Calculated properties

PET-OMAD-S (machine-learned potential) gives Au3Sc3S3Te2Se [Cm] (remark: without LO-TO splitting) a highest Γ-point phonon frequency of 305 1/cm.